Simulation summary

## V2RuGa (No. 216)
DFT (r2SCAN) results
states at the Fermi level: 0.34 per eV per atom

## LuPdAs (No. 189)
DFT (r2SCAN) results
states at the Fermi level: 0.11 per eV per atom

## Cu3TeS2 (No. 12)
DFT (r2SCAN) results
states at the Fermi level: 0.53 per eV per atom

## Ta3Cr8In (No. 156)
DFT (r2SCAN) results
states at the Fermi level: 0.55 per eV per atom

## Sc4Rh2Zn (No. 166)
DFT (r2SCAN) results
states at the Fermi level: 0.69 per eV per atom

## Sr16Ti8O31 (No. 2)
r2SCAN+U results
states at the Fermi level: 0.016 per eV per atom

## ScNb3Sn2C2 (No. 156)
DFT (r2SCAN) results
states at the Fermi level: 0.40 per eV per atom

## HfMnSi (No. 129)
DFT (r2SCAN) results
states at the Fermi level: 0.52 per eV per atom

## CoV3S6 (No. 182)
DFT (r2SCAN) results
states at the Fermi level: 0.44 per eV per atom

## Ca3LaMg8 (No. 160)
DFT (r2SCAN) results
states at the Fermi level: 0.66 per eV per atom

## Hf2Al3C4 (No. 194)
DFT (r2SCAN) results
states at the Fermi level: 0.093 per eV per atom

## TaNb6Pt (Amm2)
DFT (r2SCAN) results
states at the Fermi level: 0.58 per eV per atom